We ran MACE-MPA-0 (machine-learned potential) on LuGe2TaO6 in Fm-3m and found that its E_f is -2.1 eV atom⁻¹.